transition-state theory with Eckart tunneling on r2SCAN-D4//ωB97X-D3(BJ) run on the gas-phase abstraction Ru(cymene)(chd) + OH → Ru(cyclo[C(CH(CH2)(CH3))CHCHC(CH3)CHCH])(chd) + H2O, chd: 1,3-cyclohexadiene, cymene: p-cymene (remark: not checked against measurements) finished: base-10 logarithm of the limiting high-pressure rate constant k∞ in cm³ molecule⁻¹ s⁻¹ at 100 °C = -9.7, base-10 logarithm of the limiting high-pressure rate constant k∞ in cm³ molecule⁻¹ s⁻¹ at 200 °C = -10.3, base-10 logarithm of the limiting high-pressure rate constant k∞ in cm³ molecule⁻¹ s⁻¹ at 300 °C = -10.7, base-10 logarithm of the limiting high-pressure rate constant k∞ in cm³ molecule⁻¹ s⁻¹ at 400 °C = -11.0
transition-state theory with Eckart tunneling on PBE0-D3(BJ)//ωB97X-D3(BJ) (ωB97X-V for some structures) run on gas-phase ligand exchange MoO2(acac)2 + BH3 → MoH(O)2(acac) + BH2OC(CH3)(CHC(CH3)(O)), acac: acetylacetonate (remark: not checked against measurements; overstated, as the saddle lies below the reactants) finished: base-10 logarithm of the limiting high-pressure rate constant k∞ in cm³ molecule⁻¹ s⁻¹ at 100 °C = -12.8, base-10 logarithm of the limiting high-pressure rate constant k∞ in cm³ molecule⁻¹ s⁻¹ at 200 °C = -12.9, base-10 logarithm of the limiting high-pressure rate constant k∞ in cm³ molecule⁻¹ s⁻¹ at 300 °C = -13.0, base-10 logarithm of the limiting high-pressure rate constant k∞ in cm³ molecule⁻¹ s⁻¹ at 400 °C = -13.1
transition-state theory with Eckart tunneling on PW6B95-D3(BJ)//ωB97X-D3(BJ) run on the gas-phase reaction Hf(N(CH3)2)3Cp + cyclo[NHSiH2NHSiH2] → Hf(NHSiH2NHSiH2(cyclo[CHCHCHCHCH]))(N(CH3)2)3, second reactant: a molecular model of a silazane ring of two Si; surface modeled: silicon nitride (remark: not checked against measurements; another of the model's groups binds in the highest saddle, which may lie too low; a structure keeps a stray imaginary mode; part of the path wasn't followed, so the barrier may be higher) finished: base-10 logarithm of the limiting high-pressure rate constant k∞ in cm³ molecule⁻¹ s⁻¹ at 100 °C = -24.8, base-10 logarithm of the limiting high-pressure rate constant k∞ in cm³ molecule⁻¹ s⁻¹ at 200 °C = -23.1, base-10 logarithm of the limiting high-pressure rate constant k∞ in cm³ molecule⁻¹ s⁻¹ at 300 °C = -21.9, base-10 logarithm of the limiting high-pressure rate constant k∞ in cm³ molecule⁻¹ s⁻¹ at 400 °C = -21.1
transition-state theory with Eckart tunneling on r2SCAN-D4//ωB97X-D3(BJ) run on gas-phase proton-transfer reaction WOCl3F + HCl → WOCl4 + HF (remark: the same calculation in ωB97M-V missed its lab check on rates) finished: base-10 logarithm of the limiting high-pressure rate constant k∞ in cm³ molecule⁻¹ s⁻¹ at 100 °C = -19.6, base-10 logarithm of the limiting high-pressure rate constant k∞ in cm³ molecule⁻¹ s⁻¹ at 200 °C = -18.4, base-10 logarithm of the limiting high-pressure rate constant k∞ in cm³ molecule⁻¹ s⁻¹ at 300 °C = -17.6, base-10 logarithm of the limiting high-pressure rate constant k∞ in cm³ molecule⁻¹ s⁻¹ at 400 °C = -16.9